Computed values

At the B3LYP-D4/C-PCM with no outer waters level, [Co(C6H4N3)(H2O)5]⁺ in aqueous solution (octahedral, quartet, ligand bound by 1 ring N; ligand, in any protonation state: benzotriazole) shows an O–H bond length for the most positively charged H of 0.971 Å, a zero-point energy of 574.9 kJ/mol and a number of atoms coordinated to Co of 6.

According to PBE0-D3(BJ)//ωB97X-D3(BJ), the gas-phase dissociative electron attachment e⁻ + AlH(iPr) → Al(iPr) + H⁻ (remark: not checked against measurements) has a thermochemical threshold at 0 K of 1.46 eV.